Computed values

the reaction Si3H8* → SiH3SiHSiH3* + H* on Si-terminated NiSi2(111) precovered with 5.2 CH2CHCH2 per nm² (1.15 nm² cell) was studied in rev-vdW-DF2 (remark: the layer has a lower arrangement that the search missed; the surface itself rearranges; the layer rearranges into a lower form than its reference; the search may have missed a lower arrangement of the layer; the barrier may be too low, as DFT didn't follow the whole path), where its transition-state Si–H bond length for the bond being broken equals 2.46 angstrom, its ν‡ (magnitude of the imaginary frequency, fixed slab) equals 47 cm^-1, its net atomic Bader charges summed over the adsorbate in the transition state equals -0.64 e and its ΔE_ZPE‡ for the forward reaction equals -0.07 eV. the aqueous conversion of [MoO3(HPO4)]²⁻ (tetrahedral, singlet, ligand bound by 1 phosphoryl O, protonated at phosphoryl O) to [MoO2(PO4)(OH)(H2O)]²⁻ (octahedral, singlet, ligand bound by 2 phosphoryl O) (balanced by liquid water; ligand, in any protonation state: phosphate) was studied in r2SCAN-D4/SMD//B3LYP-D4 with no outer waters (remark: not checked against measurements), where its standard ΔG at 25 °C equals 8.6 kJ/mol. Within HSE06 on r2SCAN geometries, a Ga atom (bonded to 5 O; 3.00 Å from the defect) at interstitial H (charge -1; as H on metal; nearest metals Ga at 1.7 Å, Zn at 1.7 Å, Ga at 3.0 Å, Ga at 3.1 Å and Ga at 3.2 Å) in Ga-Zn-O in the amorphous phase (Ga:Zn at. ratio 5:1) (remark: such values missed their lab check; a learned potential made the glass; usually not the lowest form at this charge; includes a lasting rearrangement of the glass) is found to have a ⁷¹Ga C_Q of -18.4 MHz. Within PBEsol, Al diffusion along the Σ11 (113)[1-10] symmetric tilt grain boundary in bcc Mo (remark: the same calculation in r2SCAN missed its lab check) is found to have a relative stability of substitutional Al (energy above the lowest-energy Al state there) of 0.00 eV, an E(Al_Mo + V_Mo pair) − E(most stable Al state there) of 1.24 eV and an energy penalty for Al as an interstitial or interstitialcy relative to its most stable state there of 0.97 eV.